With HSE06 on r2SCAN geometries, we obtain for an O atom (bonded to 2 In, 1 Ga and 1 Zn; 3.07 Å from the defect) at an O vacancy holding one H (charge -1; as H on metal; the missing O was bonded to 2 In, 1 Ga and 1 Zn; nearest metals In at 1.8 Å, In at 1.9 Å, In at 2.7 Å, In at 3.3 Å and Ga at 3.6 Å) in amorphous In-Ga-Zn oxide (In:Ga:Zn = 5:1:3) (remark: such values missed their lab check; a learned potential made the glass; it may ionize in a larger cell; metals trap two of the electrons, and in HSE06 such forms are almost never as stable as charge +1) a ¹⁷O C_Q of -3.68 MHz.
Calculations on defect-pyrochlore-structured AgTaO3 (fully optimized at 0 GPa) with DFT-PBEsol (remark: not checked against measurements; the defect-pyrochlore cell's phonons weren't tested) yield an E − E_perovskite of 281.8 meV per formula unit.